Calculated properties

Task: estimate the r2SCAN+rVV10 result for an Al_i center in Zn5Te4Se in P3m1, trigonal (remark: with one Zn atom pushed out of its site, may include the filling of a band, with the framework broken).
Answer: E_b of one added Al atom -2.78 eV

Task: estimate the r2SCAN result for an Al_i center in Zr3SiO8 in I-42m, tetragonal (remark: may include the filling of a band).
Answer: E_b of one added Al atom -4.50 eV and insertion voltage for a single Al atom -1.50 V